Simulation summary

a Ge dangling bond (backed by three Ge) near the interface of GeO2 on Ge(001) (model 2), 0.0 Å into the Ge from interface 2
functional: HISS
remark: one site in one model; one charge is only metastable; the same calculation in HSE06 failed its lab check on Si and SiC
transition level above valence band of Ge (+1/0): -0.30 eV